First-principles data

[optB88-vdW] Cs3NbAl2Si3 in #189: density of states within about 0.2 eV of the Fermi energy = 0.829 states/eV per atom